{"compound": "Co_Cu at the (211) twin boundary in θ-CuAl2", "system": "one Cu atom replaced by solute per 0.74 nm² of GB, 0.7 Å from the boundary plane", "method": "r²SCAN", "remark": "not checked against measurements", "segregation energy from a substitutional site in bulk CuAl2 (negative if bound) [eV]": 0.26}
{"compound": "beta-Ga2O3", "space_group": "#12", "system": "Ga-site Cu, charge -1, spin 1/2, on the Ga site with 6 O at a mean 2.00 Å, about C1 symmetry, nucleus: O with 2 Ga at 1.80 to 1.89 Å and 1 Cu at 2.05 Å, 2.05 Å from the atom with the most spin", "method": "PBEsol on HSE06 geometries", "isotropic ¹⁷O hyperfine coupling a [MHz]": -17.6, "axial ¹⁷O hyperfine coupling b (A∥ = a + 2b) [MHz]": -8.97, "net spin on the atom (in its Voronoi cell) [electrons]": 0.052}
{"compound": "an isolated pair of neutral Mn and Xe atoms", "system": "lowest electronic state found, classical scattering by the repulsive part of the potential, by centre-of-mass energy", "method": "scalar-relativistic r2SCAN", "remark": "not checked against measurements", "momentum-transfer cross section (at 100 eV) [Å²]": 4.64, "momentum-transfer cross section (at 300 eV) [Å²]": 2.85, "momentum-transfer cross section (at 1000 eV) [Å²]": 1.51, "momentum-transfer cross section (at 3000 eV) [Å²]": 0.791}
{"compound": "Al1 Ru1", "space_group": "#221", "system": "suspended (110)-oriented film, 1.9 nm in thickness,, 9-atomic-layer slab, ordered N adsorption on the top side at a coverage of 7.9 × 10¹⁴ atoms/cm², conduction along [1-10] at 300 K", "method": "PBEsol on rescaled r2SCAN geometries", "remark": "not checked against measurements", "ballistic conductance per width (Fermi level shifted by -0.2 eV) [G₀/nm]": 19.7, "ballistic conductance per width (Fermi level shifted by -0.1 eV) [G₀/nm]": 19.3, "ballistic conductance per width (Fermi level shifted by +0.1 eV) [G₀/nm]": 15.2, "ballistic conductance per width (Fermi level shifted by +0.2 eV) [G₀/nm]": 13.5}
{"compound": "w-AlN", "system": "complex formed by N-site O and N-site O, lowest-energy structure taken separately for each charge", "method": "HSE", "remark": "the pair may not be bound; not checked against measurements", "transition level above valence band (+2/0) [eV]": 4.27, "pressure coefficient of the transition level's height above the valence band (+2/0) [meV/GPa]": 19, "pressure coefficient of the transition level's depth below the conduction band (+2/0) [meV/GPa]": 24}
{"compound": "4H-SiC:In (P63mc, [In] = 3.0×10²¹ cm⁻³, 6.25% of Si sites)", "system": "neutral dopants periodically arranged on hexagonal sites (4 C neighbors, symmetry 3m), undoped lattice constants from r2SCAN, SOC omitted", "method": "TASK on r2SCAN geometries", "remark": "not checked against measurements; another form is close in energy, and other methods may prefer it; its carriers are neither clearly free nor bound; the valence band edge is ill-defined", "computed mean energy of the minority-spin impurity band in the gap (above the valence band edge) [eV]": 0.35, "computed bottom of the minority-spin impurity band in the gap (above the valence band edge) [eV]": -0.29, "computed top of the minority-spin impurity band in the gap (above the valence band edge) [eV]": 0.79, "filling of the minority-spin impurity band in the gap [%]": 39, "share on In of the minority-spin impurity band in the gap [%]": 20, "share on In's neighbors of the minority-spin impurity band in the gap [%]": 53}
{"compound": "Cl-for-P substitution in suspended monolayer black phosphorus", "method": "rev-vdW-DF2", "remark": "depends on the cell's size; not checked against measurements", "formation energy when neutral (from Cl2 gas and black P) [eV]": 0.19, "formation energy when neutral (with P from the monolayer itself and the rest from the elements) [eV]": 0.29}
{"compound": "SiClCH3 adsorbed on Si-terminated Mo5Si3(110)", "method": "rev-vdW-DF2", "remark": "this method missed its lab check", "formation energy (against CH4(g), SiH4(g), HCl(g) and H2(g)) [eV]": -1.69}
{"compound": "PH2* dissociation to PH* + H* on Si-terminated RhSi(011), a MnP-type structure indexed with b < a < c", "method": "rev-vdW-DF2", "P-H distance in the transition state (breaking bond) [Å]": 1.95, "magnitude of the transition state's imaginary frequency (rigid slab) [cm-1]": 334, "net Bader charge on the adsorbate in the transition state [e]": -0.22, "zero-point correction to the forward barrier [eV]": -0.10}
{"compound": "conversion of adsorbed Ti(NH3)F3 to adsorbed Ti(NH2)(HF)F2 on the N/Ti-terminated TiN(100) surface", "method": "r2SCAN+rVV10//rev-vdW-DF2", "remark": "the same calculation in rev-vdW-DF2 missed its lab check; no saddle, and the path may rise further", "energy of the proposed path's top above the adsorbed reactant [eV]": 1.45}
{"compound": "near-interface H interstitial in Si3N4/Si(001)", "system": "1.0 Å into the Si from interface 1, bonded to 1 N at charge +1, bonded to 1 Si at charge -1", "method": "HISS", "remark": "one site in one model; shallow levels aren't counted", "stable charge with the Fermi level at the VBM of Si [e]": 1, "stable charge with the Fermi level at the CBM of Si [e]": -1}
{"compound": "wurtzite GaN", "space_group": "P63mc", "system": "Mg on Ga's site next to a vacancy of N, charge +1, spin 1/2, about Cs symmetry, nucleus: Ga with 4 N at 1.93 to 1.98 Å, 3.06 Å from the atom with the most spin, mean of 2 alike, the higher in isotropic coupling's size of 2 such", "method": "r2SCAN on HSE06 geometries", "remark": "this charge is never the stable one", "quadrupole coupling eQVzz/h of ⁶⁹Ga [MHz]": 11.7, "net spin on the atom (in its Voronoi cell) [electrons]": 0.004}
{"compound": "single Co adatom on Cu(111) with 0.25 ML In substituted into the top layer", "method": "r2SCAN+rVV10", "remark": "the added element's arrangement is assumed", "distance to the nearest Cu atom (at its lowest site) [Å]": 2.39, "height above the clean surface's outermost atom (at its lowest site) [Å]": 1.04, "Bader charge (at its lowest site) [e]": 0.14, "magnitude of its Hirshfeld spin moment (at its lowest site) [μB]": 2.04}
{"compound": "gaseous RuH2Cl2⁺", "system": "rearranged, cation of: dichlorodihydridoruthenium", "method": "ωB97M-V//ωB97X-D3(BJ)", "ground-state spin multiplicity": 4}
{"compound": "the reaction CH2CCHCCH2* + O* → CH2CCHCCH* + OH* on Mo(111)", "method": "r2SCAN+rVV10//rev-vdW-DF2", "remark": "not checked against measurements", "reaction energy (each species adsorbed separately) [eV]": 0.15}
{"compound": "gas-phase reaction AlMe2(NHiPr) → AlMe2(NH2) + propene", "method": "transition-state theory on CCSD(T)//PBE0-D3(BJ)", "remark": "not checked against measurements", "log10 of the high-pressure rate constant in s⁻¹ (200 °C)": -21.0, "log10 of the high-pressure rate constant in s⁻¹ (300 °C)": -15.0, "log10 of the high-pressure rate constant in s⁻¹ (400 °C)": -10.8}
{"compound": "Si(nPr)Cl3 adsorbed on hydroxylated α-Al2O3(0001), with 15.3 bridging OH per nm²", "system": "coverage 0.73 per nm², intact", "method": "r2SCAN+rVV10", "remark": "not checked against measurements", "adsorption energy (negative if bound) [eV]": -0.70}
{"compound": "wurtzite-structure GaN with 16.7% of its cation sites occupied by Yb", "system": "zero external stress, random alloy modelled by one Ga40Yb8N48 SQS, no domain walls", "method": "GGA-PBEsol", "remark": "the same calculation in r2SCAN+rVV10 missed its lab check", "piezoelectric constant d33 [pm/V]": 7.2, "piezoelectric constant d31 [pm/V]": -3.2, "piezoelectric constant d15 [pm/V]": -4.0, "piezoelectric constant d33,f of a clamped film (along c) [pm/V]": 4.62}
{"compound": "Al1 Au1", "space_group": "#11", "system": "exact stoichiometry, axes chosen so that β = 92°", "method": "PBEsol + transition-state theory with r2SCAN vibrations", "remark": "the same calculation in r2SCAN missed its lab check on diffusion in compounds; a lower path may exist", "Arrhenius activation energy at 300 °C of the net-transport (not tracer) diffusivity of Au (across (001)) [eV]": 2.25, "log10 of the net-transport (not tracer) diffusivity of Au in cm²/s at 100 °C (across (001))": -31.0, "log10 of the net-transport (not tracer) diffusivity of Au in cm²/s at 300 °C (across (001))": -20.4, "log10 of the net-transport (not tracer) diffusivity of Au in cm²/s at 400 °C (across (001))": -17.5}
{"compound": "gas-phase reaction Zn(NiPr2)2 → ZnH(NiPr2) + iPrN=CMe2", "method": "r2SCAN-D4//PBE0-D3(BJ)", "remark": "not checked against measurements", "activation enthalpy at 298 K (one step) [kJ/mol]": 156.8}
{"compound": "α-cristobalite SiO2(101) with 4.9 single silanols per nm²", "system": "reaction Mg-O-H* + HfCl4 → Mg-O-HfCl3* + HCl (next cycle's ligand exchange; following O-H* + MgCp2 → O-Mg(C5H5)* + CpH and then O-Mg(C5H5)* + H2O → O-Mg(OH)* + CpH; the grafted Mg is bonded to two O and one OH of the surface), 1.63 nm² cell", "method": "rev-vdW-DF2//r2SCAN+rVV10", "remark": "r2SCAN+rVV10 missed its lab check on barriers; other bonds change too; the reference surface relaxed to a lower form", "activation barrier (from the adsorbed state) [eV]": 1.60, "transition-state energy (relative to the separated reactants) [eV]": -0.23, "reverse barrier (from the adsorbed products) [eV]": 0.28, "overall barrier (largest rise from any state to a later one, desorption included) [eV]": 1.78}
{"compound": "Ru(CH3)Cp(CO)2 adsorbed on Ru(0001)", "method": "rev-vdW-DF2", "shortest bond from adsorbate Ru to surface Ru [Å]": 2.79, "shortest bond from adsorbate C to surface Ru [Å]": 2.10, "shortest bond from adsorbate O to surface Ru [Å]": 2.15, "longest Ru-C bond length within the adsorbate [Å]": 2.37, "longest C-C bond length within the adsorbate [Å]": 1.45, "C-O bond length within the adsorbate [Å]": 1.26}
{"compound": "gas-phase DEA reaction C2F3Cl + e⁻ → CF2CCl⁻ + F", "system": "parent molecule: chlorotrifluoroethylene", "method": "r2SCAN-D4//ωB97X-D3(BJ)", "remark": "not checked against measurements", "thermochemical threshold energy at 0 K [eV]": 2.70}
{"compound": "F-terminated bixbyite In2O3(111) (3.4 F nm⁻²)", "system": "reaction InI* + 2 F* → In vacancy + InF2I(g) at a top In atom (originally bonded to 3 O and 3 F), cell area 1.78 nm²", "method": "ωB97M-V//r2SCAN+rVV10", "remark": "not checked against measurements", "desorption energy of the etch product [eV]": 6.28}
{"compound": "hydroxylated MgO(111) (13.1 bridging OH/nm²)", "system": "Mg atom (bonded to 3 O of the surface) of the adsorbed product of the step O-H* + O-Mg(C5H5)* → (O)2Mg* + CpH (earlier: MgCp2 binds at O-H and loses Cp as CpH), θ = 1.09 nm⁻²", "method": "r2SCAN on r2SCAN+rVV10 geometries", "remark": "the product may have lower forms", "Bader charge of Mg (ground state) [e]": 1.61, "Bader charge of Mg (with the core hole, counting its charge) [e]": 2.08, "adsorbate's gain of Bader electrons with the core hole (which overstates the charge transfer)": 0.53}
{"compound": "β-Si3N4(0001) surface terminated with 6.0 NH2 and 6.0 NH per nm²", "system": "band of the twist of NH2 bonded to two Si (mixed with the Mo-N stretch of N bonded to Mo and Si; Si-N stretch of N bonded to Mo and Si; the lower in wavenumber of 2 such; one mode per cell) at the reacting site after the step N-MoF5* + N2H4 → N-MoF4(NHNH2)* + HF (earlier: MoF6 binds at N-H and loses F as HF; one surface proton had also moved), simulation cell of 1.5 nm²", "method": "r2SCAN+rVV10", "remark": "the product may have lower forms", "share of the named motion in the band [%]": 44}
{"compound": "HfCp(NMe2)3 adsorbed on chlorinated rutile TiO2(110), with 2.6 terminal Cl and 2.6 bridging Cl per nm²", "system": "coverage 0.87 per nm², intact", "method": "HSE06-D3//r2SCAN+rVV10", "remark": "not checked against measurements; the program warned about an electronic state; the gap nearly closes, so it's sensitive to the cell and method; depends on the slab's thickness", "adsorption energy (negative if bound) [eV]": -1.31}
{"compound": "(210) twin boundary of NiSi with the MnP structure", "method": "r²SCAN", "remark": "not checked against measurements", "grain boundary energy [J/m²]": 0.712, "excess volume per area [Å]": 0.18}
{"compound": "fluorinated rutile SnO2(110), with 4.7 terminal F and 4.7 bridging F per nm²", "system": "etch step *SnF + *O + HF(g) + HF(g) → *SnF-F + *O-H + HF(g) (HF splitting its H-F bond over SnF and O, with a second HF as the proton's relay), in-plane cell area of 1.29 nm²", "method": "r2SCAN+rVV10", "remark": "not checked against measurements; a higher saddle may lie on the way; other bonds change too; sensitive to the slab's thickness; the saddle covers only a later part of the step", "overall barrier (largest rise from any state to a later one, desorption included) [eV]": 1.93}
{"compound": "an NbOI2-type monolayer of NbOBr2", "system": "at +4% strain along the halogen-bridged axis with the other axis held, relaxed from a polar start", "method": "GGA-PBEsol", "remark": "not checked against measurements", "2D stress along the metal-oxygen chain axis (positive if tensile) [N/m]": 0.24, "2D stress along the halogen-bridged axis (positive if tensile) [N/m]": 2.46}
{"compound": "a parallel bilayer of MoSe2 in AbA BcB stacking", "system": "under a vertical pressure of 0.5 GPa, sites lettered from the bottom, anions in capitals", "method": "rev-vdW-DF2", "remark": "not checked against measurements", "electrostatic potential step (vacuum above minus below) [mV]": -61.7, "interlayer shear mode of rigid layers [cm-1]": 19.5, "interlayer breathing mode of rigid layers [cm-1]": 32.7, "splitting of the top two valence bands at K [meV]": 68, "mean electrostatic potential at the upper layer's atoms minus the lower's [mV]": -58.7}
{"compound": "Si-O bond-breaking step in wet etching of low-k SiCOH (modeled by the Si(CH3)3-OH cluster) by aqueous HF2⁻", "system": "direct mechanism with no adduct intermediate, 3 additional explicit waters, etchant concentration 1 mol/L", "method": "DLPNO-CCSD(T)/CBS//B3LYP-D4 plus ωB97M-V/SMD solvation", "remark": "this method missed its lab check", "Gibbs energy of the reactant complex relative to the separated reactants (25 °C) [kJ/mol]": 22.1, "Gibbs energy of the transition state relative to the separated reactants (Si-F forms, Si-O breaks and H transfer, 25 °C) [kJ/mol]": 82.8, "Gibbs energy of the product complex relative to the separated reactants (25 °C) [kJ/mol]": 18.5}